{"formula": "NbMoSi", "sg": "P-62m", "case": "Mn substituting for Mo, 16.7% Mn", "xc": "rMGGAC", "density of states N(E) averaged over approximately E_F ± 0.4 eV [states/eV per atom]": 0.379}
{"formula": "Hg2SnSiAs4", "sg": "I-4", "case": "(100) surface, 12.0 Å film", "xc": "r²SCAN", "ionization potential [eV]": 5.16}